Calculated properties

ordered Ga0.75Al0.25P [P-43m], Sn incorporated on the Ga sublattice, an ordered alloy
functional: DFT (r2SCAN)
QTAIM charge of the Sn atom with the defect in the +1 charge state: 1.08 e

(001) SnF4 surface, top Sn atom (originally bonded to 6 F) carrying 3 C2H5 (the surface has 3 F fewer), 1.65 nm² cell
functional: r²SCAN+rVV10
remark: a state may be metastable
net Bader charge on the Sn atom: 1.69 e
total Bader charge on the ligands: -0.75 e
outward displacement of the Sn atom: 2.55 angstrom
d_min(Sn–surface): 2.24 angstrom
number of bonds anchoring the tin atom to the surface that remain: 1

ordered ZnSe0.25S0.75 [P-43m], Sn incorporated on the Zn sublattice, an ordered alloy
functional: DFT (r2SCAN)
QTAIM charge of the Sn atom with the defect in the +2 charge state: 1.57 e
QTAIM charge of the Sn atom with the defect in the +1 charge state: 1.23 e
QTAIM charge of the Sn atom with the defect in the 0 charge state: 1.01 e

stibnite antimony trisulfide [Pnma], Sn incorporated on the S sublattice, on the 4c site with 3 Sb neighbours at a mean 2.75 Å
functional: r²SCAN+rVV10
QTAIM charge of the Sn atom with the defect in the +6 charge state: 1.05 e
QTAIM charge of the Sn atom with the defect in the +4 charge state: 1.01 e
QTAIM charge of the Sn atom with the defect in the +2 charge state: 0.78 e
QTAIM charge of the Sn atom with the defect in the 0 charge state: 0.46 e
QTAIM charge of the Sn atom with the defect in the -2 charge state: 0.03 e